First-principles data

compound	space group	functional	remark	result	measured
PbCuSF	P4/nmm	r2SCAN	-	electron eff. mass (ab plane) 0.47 m₀; effective electron mass in the c direction 1.8 m₀	-
Ag1 Ca1 Ge2	Pnma	r2SCAN	-	resistivity–mean free path product along the worst axis 61.1 ×10⁻¹⁶ Ω m²	-
Ca1 Ni1	Cmcm	r2SCAN	-	resistivity–mean free path product along the worst axis 39.7 ×10⁻¹⁶ Ω m²	-
Ba2 Ca1 F12 Mg3	R-3m	r2SCAN	-	n-type DOS effective mass 0.52 m₀; effective density of states in the conduction band at 300 K 9.4e+18 per cm³; spacing of the two lowest CBs 0.27 eV; hole effective mass mp* 9.1 m₀; m*_DOS,h 17 m₀; valence band effective density of states Nv at 300 K 1.7e+21 per cm³	-
Co1 Ni1 Se4	P21/c	r2SCAN	-	electronic density of states at the Fermi level N(EF) 0.23 per eV per atom	-
Ga3 La1	C2/m	r2SCAN	-	enthalpy of formation -0.68 eV atom⁻¹	-
antiperovskite Mn3SnN	Pm-3m	r2SCAN	-	imaginary part of the interband dielectric function at 0.5 eV 70; imaginary part of the interband dielectric function at 0.75 eV 48; imaginary part of the interband dielectric function at 1 eV 39; imaginary part of the interband dielectric function at 1.25 eV 27; imaginary part of the interband dielectric function at 1.5 eV 23; imaginary part of the interband dielectric function at 2 eV 18	-
S1 Se2 Sn2	Immm	r2SCAN+rVV10	-	shortest Sn–S distance 2.69 angstrom; shortest Sn–Se distance 2.75 angstrom	-
As1 Pd1 Se3	P21/m	r2SCAN+rVV10	-	electronic density of states at the Fermi level N(EF) 0.75 per eV per atom	-
alpha-LiFe5O8	-	r2SCAN+U	-	μ0M 0.40 T	saturation magnetisation = 0.39 T (saturation)
LaNiAuSi2	I-4m2	r2SCAN	metallic, and in good metals electrons carry most of the heat	K/G 2.01; longitudinal speed of sound 4.98 km/s; transverse sound velocity 2.72 km/s; average sound speed v_avg 3.03 km/s; Debye temperature 345 K; minimum lattice thermal conductivity 0.85 W m-1 K-1	-
Cl4 Co1 K1 Tl1	P21/m	r2SCAN+U+rVV10	-	absolute local spin moment on Co including SOC 2.56 Bohr magnetons	-
As4 Ru6 Sc1	P-6m2	r2SCAN	-	elastic shear modulus 95.4 GPa; elastic modulus (E) 250 GPa; Poisson's ratio ν 0.31; mass per unit volume 9.55 g/cm³; modulus of hydrostatic compression 222 GPa; AU 0.08	-
La4 N5 Nb1	I4	r2SCAN	-	bulk elastic modulus 122 GPa	-
Au4 Ba1 Ca1 Mg2	R-3m	r2SCAN	-	Ba 5d contribution to N(EF) in states per eV per Ba atom 0.79; Ca 3d contribution to N(EF) in states per eV per Ca atom 0.38; Au 5d contribution to N(EF) in states per eV per Au atom 0.041	-
Ni5 P2 Sr1	Immm	r2SCAN	-	elastic constant C11 209 GPa; elastic constant C12 85.0 GPa; elastic constant C13 78.4 GPa; elastic constant C22 295 GPa; elastic constant C23 50.0 GPa; elastic constant C33 189 GPa	-
In1 Se6 Y3	Cmc21	r2SCAN+rVV10	-	elastic constant C44 21.4 GPa; elastic constant C55 23.1 GPa; elastic constant C66 20.1 GPa	-
Cs2PaSe3	Cmcm	r2SCAN+rVV10	-	valence band effective density of states Nv at 300 K 1.1e+21 per cm³; splitting between the top valence band and the next same-spin band 0.00 eV; splitting between the highest spin-up and highest spin-down valence states 1.61 eV	-
Ag3 Ba2 Bi4 Pd1	P-4m2	r2SCAN+rVV10	-	Fermi-level DOS including spin-orbit effects 0.32 per eV per atom	-
Br2 Cs2 I2 Pb1	I4/mmm	r2SCAN+rVV10	-	enthalpy of formation -1.50 eV atom⁻¹	-
Ge1 Si1 Zr1	Cmcm	r2SCAN	-	elastic constant C11 226 GPa; elastic constant C12 69.9 GPa; elastic constant C13 88.7 GPa; elastic constant C22 196 GPa; elastic constant C23 61.8 GPa; elastic constant C33 265 GPa	-
Hf2 K2 Mn1 Te6	C2/m	r2SCAN+rVV10	-	largest spin magnetic moment in an atom-centered sphere 4.45 Bohr magnetons	-
Ba1 Na4 Sb2	R-3m	r2SCAN+rVV10	-	Vzz(Ba) 1.18 ×10²¹ V/m²; Ba quadrupolar asymmetry parameter ηQ 0.00; absolute value of the nuclear quadrupole coupling constant of barium 6.74 MHz; max. NQR freq. (Ba) 3.37 MHz; Vzz(Sb) 2.54 ×10²¹ V/m²; Sb quadrupolar asymmetry parameter ηQ 0.00	-
La4 N2 S1 Se2	C2/m	r2SCAN	-	conduction-band effective mass 0.98 m₀	-
cuspidine (Ca4Si2O7F2)	-	r2SCAN	-	theoretical band gap Eg 5.37 eV	-
NaBaPtH3	P63/mmc	r2SCAN shifted to the HSE06 gap	-	index of refraction at 589 nm for light polarized perpendicular to the c-axis 2.68; refractive index along the c axis at 589 nm 2.78	-
B6 Mo1 Sc2	P6/mmm	r2SCAN	-	imaginary part of the interband dielectric function at 0.5 eV 44; imaginary part of the interband dielectric function at 0.75 eV 38; imaginary part of the interband dielectric function at 1 eV 34; imaginary part of the interband dielectric function at 1.25 eV 29; imaginary part of the interband dielectric function at 1.5 eV 24; imaginary part of the interband dielectric function at 2 eV 19	-
Al20 La1 Ti2	Fd-3m	r2SCAN	-	Vzz(La) 0.00 ×10²¹ V/m²; Vzz(Ti) -2.73 ×10²¹ V/m²; Ti quadrupolar asymmetry parameter ηQ 0.00; absolute value of the nuclear quadrupole coupling constant of titanium 16.3 MHz; max. NQR freq. (Ti) 3.50 MHz	-
As1 Au3 Sr2	Fmmm	r2SCAN	-	Sr 4d contribution to N(EF) in states per eV per Sr atom 0.36; Au 5d contribution to N(EF) in states per eV per Au atom 0.073; As 4s contribution to N(EF) in states per eV per As atom 0.019; As 4p contribution to N(EF) in states per eV per As atom 0.39	-
Fe1 Ga1 Ni1 Ti1	F-43m	r2SCAN	-	reflectance at 450 nm 50 %; reflectance at 550 nm 50 %; reflectance at 633 nm 49 %; reflectance at 650 nm 50 %	-
Br6 In2 Na1 Sc1	R3	r2SCAN+rVV10	-	n-type DOS effective mass 8.2 m₀; effective density of states in the conduction band at 300 K 5.9e+20 per cm³; spacing of the two lowest CBs 0.00 eV; hole effective mass mp* 1.9 m₀; m*_DOS,h 2.0 m₀; valence band effective density of states Nv at 300 K 7.1e+19 per cm³	-
Al2 Sn2 Sr1	P-3m1	HSE06	-	theoretical band gap Eg 0.00 eV	-